DD-PBE0 on HSE06 geometries run on diamond cubic Si (Fd-3m), C on Si's site next to Sb on Si's site, charge 0, spin 1/2, about C3v symmetry, nucleus: Si with 4 Si at 2.34 to 2.36 Å, 6.38 Å from the atom with the most spin, mean of 3 alike (remark: the isotropic part lacks core polarization) finished: ²⁹Si isotropic hyperfine coupling constant = -9.62 MHz, axial component b of the ²⁹Si hyperfine tensor (A∥ = a + 2b) = -0.99 MHz